First-principles data

1. Al₃As₃InSb (P3m1): PET-MAD-S 1.6 (machine-learned potential) G_VRH 32.05 GPa, VRH-averaged elastic modulus E 81.76 GPa, elastic constant C11 105.9 GPa, elastic constant C12 42.23 GPa, elastic constant C13 30.13 GPa, elastic constant C33 130.0 GPa
2. HgSb₄Sn₂Zn (I4̄): GAM G_VRH 17.88 GPa, VRH-averaged elastic modulus E 44.92 GPa, elastic constant C11 47.25 GPa, elastic constant C12 21.99 GPa, elastic constant C13 22.51 GPa, elastic constant C33 47.67 GPa